Calculated properties

NaVF6 (sodium vanadium fluoride) [Fm-3m, cubic], element: K / derived from the filling of voids (a learned potential's choice of filling) / theoretical specific capacity for potassium insertion 118 mAh/g